Computed values

When AlB2 (P6/mmm) (-1% uniaxial strain along [0001]) is calculated with HISS, the density of states within about 0.2 eV of the Fermi level is 0.099 states/eV per atom, the energy relative to the unstrained cell is 1.361 meV/atom and the uniaxial stress, positive in tension is -4.545 GPa.
We ran r2SCAN+SOC on Al₆CuIr₂ (P-3m1) and found that its density of states within about 0.2 eV of the Fermi level is 0.400 states/eV per atom.
When Ru₃Ag₂Co₃ (P3m1) is calculated with hybrid DFT (HSE06) (remark: not the ground state), the density of states within about 0.2 eV of the Fermi level is 0.450 states/eV per atom, the spin polarisation near the Fermi level is -26.54 % and the largest spin moment on one atom is 2.349 μB.
When Nb2Ta2CN3 (Pm) is calculated with DFT (LDA), the density of states within about 0.2 eV of the Fermi level is 0.406 states/eV per atom.
We ran SCAN on GaIr₂YCa (Imm2) and found that its density of states within about 0.2 eV of the Fermi level is 0.522 states/eV per atom.
We ran LDA (VWN) on Nb₅W (C2/m) and found that its density of states within about 0.2 eV of the Fermi level is 1.221 states/eV per atom.
We ran vdW-DF3-opt2 on Cu₂NiSc₃ (Cmmm) (ε_biax = +1.5% in the (001) plane) and found that its density of states within about 0.2 eV of the Fermi level is 0.723 states/eV per atom.
When ordered W₁.₅Mo₀.₅Co (Fmm2) (at the lattice parameters of Nb₃MoCo₂) is calculated with DFT (r2SCAN), the density of states within about 0.2 eV of the Fermi level is 0.907 states/eV per atom, the Drude plasma energy (mean over directions) is 3.387 eV and the resistivity times mean free path, ρλ (mean over directions) is 11.98 10⁻¹⁶ Ω m².